First-principles data

Within DFT-r2SCAN, Y3PdAuAgIn3 (P3) is found to have a lattice parameter along the a axis of 7.854 Å and a c-axis lattice parameter of 3.782 Å.